First-principles data

Within DFT-PBE, monoclinic Ge6Si (001) [C2/m] (9.2 Å thick hydrogen-passivated film) is found to have an electron affinity of 3.7 eV. An atomically thin sheet of ZnHgCl4 was studied in HSE03, where its electron affinity equals 4.7 eV. trigonal AlGaP2 (11-20) [P3m1] (7.8 Å slab) was studied in SCAN, where its electron affinity equals 3.9 eV. Within DFT-PBEsol, a slab cut parallel to the (110) plane of ZnSe (approximately 12 Å thick) is found to have an electron affinity of 4.0 eV. Within DFT-PBEsol, rhombohedral BiNaS2 (11-20) [R-3m] (12.0 Å slab) is found to have an electron affinity of 3.2 eV. Within DFT-PBE, ZB GaAs (110) (8.0 Å slab) is found to have an electron affinity of 4.0 eV. When it is measured, the electron affinity is 4.07 eV (single crystal, (110) face, photoelectric threshold minus gap). The (11-20) surface of AgCuGa2O4 [P-6m2] (7.5 Å film) was studied in SCAN, where its electron affinity equals 4.2 eV. Within DFT-PBE, tetragonal Sn4PbSe5 (110) [I4/mmm] (9.0 Å slab) is found to have an electron affinity of 3.8 eV. trigonal GaIn2P3 (11-20) [P3m1] (10.1 Å slab) was studied in HSE06@PBE, where its electron affinity equals 4.0 eV. trigonal GeSi2 (11-20) [P3m1] (5.8 Å thick hydrogen-passivated film) was studied in r2SCAN+rVV10, where its electron affinity equals 3.2 eV. Within PBE+D3(BJ), an atomically thin sheet of Janus SnSSe (thickness of 5 layers) (remark: doubtful) is found to have an electron affinity of 6.1 eV. Within BLYP, 4H-SiC (10-10) (8.0 Å thick hydrogen-passivated film) is found to have an electron affinity of 1.8 eV. An atomically thin sheet of MgSbSe3 was studied in DFT-r2SCAN, where its electron affinity equals 4.9 eV. Within DFT (LDA), the (11-20) surface of Be2Cd2HgTe5 [R3m] (6.4 Å film) is found to have an electron affinity of 4.2 eV. Within DFT (LDA), an atomically thin sheet of orthorhombic Sb2Se3 [Pnma] (thickness of 2 layers) is found to have an electron affinity of 4.3 eV. In the lab, Sb2Se3 (Pnma) shows an electron affinity of 4.15 eV. monoclinic AgP2 (001) [P21/c] (18.1 Å slab) was studied in HSE06@PBE, where its electron affinity equals 4.9 eV.